Simulation summary

[r2SCAN+rVV10] Al38MgSiSb40 (space group P-42m, no. 111): net magnetic moment = 0.00 μB/atom
[r2SCAN+U+rVV10] vanadium pentoxide (V2O5) (space group P4/n, no. 85): net magnetic moment = 0.00 μB/atom